DFT results

## tetragonal YInGeMoS8 (I-4m2)
PBEsol results
remark: doubtful: the cell and its end members may not have kept one structure
energy of mixing from Y2GeMoS8 and In2GeMoS8 in the I-4m2 structure: 46.28 meV/atom